We ran HSE06+D3(BJ) on CuAgAl<sub>2</sub>C<sub>2</sub>O<sub>2</sub>Cl<sub>8</sub> in P1, No. 1 (+0.75% [010] uniaxial strain) and found that its calculated band-gap energy is 5.44 eV. We ran LDA on KIBr2 in P63/mmc and found that its harmonic average of the effective mass of holes over crystal directions is 1.500 m₀. When RbAg<sub>3</sub>Te<sub>2</sub> in P-3m1, No. 164 is calculated with PBEsol+D3(BJ)+SOC, the harmonic average of the effective mass of holes over crystal directions is 0.445 m₀. When YRhH<sub>6</sub> in R-3m, No. 166 is calculated with HSE06, the enthalpy of formation is -0.51 eV atom⁻¹. When Zr<sub>3</sub>SnO<sub>8</sub> in P-43m, No. 215 is calculated with GW (G0W0 from LDA), the calculated lowest direct band-gap energy E<sub>dir</sub> is 5.743 eV. We ran HSE06 on MgSn<sub>5</sub> in P-62m, No. 189 (remark: without LO-TO splitting) and found that its highest optical phonon frequency at Γ is 147 cm-1. We ran MACE-MPA-0 (machine-learned potential) on BeZn<sub>4</sub>Se<sub>5</sub> in I-4, No. 82 and found that its stiffness matrix element C44 is 40.51 GPa, its Poisson's ratio (Voigt–Reuss–Hill average) is 0.293, its longitudinal wave speed c<sub>L</sub> in a polycrystal is 4.523 km s⁻¹, its polycrystalline transverse sound velocity is 2.446 km s⁻¹ and its θ<sub>D</sub> from the mean sound velocity is 288.5 K. When ScGeTe<sub>3</sub> in P-31m, No. 162 is calculated with rVV10 (remark: without LO-TO splitting), the highest optical phonon frequency at Γ is 270 cm-1.